Computed values

monoclinic Ga5RhIrBa in #12 was studied in r2SCAN+SOC, where its DOS near EF (about ±0.4 eV) equals 0.418 states/eV per atom.

Within r2SCAN+D3(BJ), Cl at the Se position (Cl_Se) (site 3 of 4) in orthorhombic Mo3TaSe8 in #25 (1/16 substitution) is found to have a DOS near EF (about ±0.4 eV) of 0.366 states/eV per atom.

Within HSE03, hexagonal Ir3VCa2 in #194 is found to have a DOS near EF (about ±0.4 eV) of 0.547 states/eV per atom.

tetragonal Al6CuTi in #123 was studied in M11-L, where its DOS near EF (about ±0.4 eV) equals 0.521 states/eV per atom.

Within WC, HfTa4Si3 in I4/mcm is found to have a DOS near EF (about ±0.4 eV) of 0.585 states/eV per atom.

Within r²SCAN, Cu at the Fe position (Cu_Fe) (next to 4 Fe, 4 Ni and 4 Pt) in orthorhombic Ni2Pt2CoFe3 in #47 (1/12 substitution) is found to have a DOS near EF (about ±0.4 eV) of 0.554 states/eV per atom, a degree of spin polarisation around EF of -54.55 %, a net μ_spin per cell of 50.42 μ_B and a highest spin magnetic moment among all atomic sites of 3.241 μ_B.

B at the S position (B_S) (site 3 of 3) in monoclinic platinum sesquisulfide (Pt2S3) in #12 (1/18 substitution) was studied in GFN1-xTB (tight binding), where its DOS near EF (about ±0.4 eV) equals 0.236 states/eV per atom.

Within WC, a neutral B self-interstitial (B_i) in orthorhombic Rh3MgB in #38 (30-atom host supercell) is found to have a DOS near EF (about ±0.4 eV) of 0.598 states/eV per atom.